| compound | space group | theory | ion-clamped dielectric constant | vibrational part of the static dielectric constant | refractive index | birefringence Δn | sub-gap reflectivity R | α_e [Å³ per formula unit] |
|---|---|---|---|---|---|---|---|---|
| CaInGaF₆ | P312 | r²SCAN | 2.42 | 10.1 | 1.56 | 0.007 | 0.047 | 12.0 |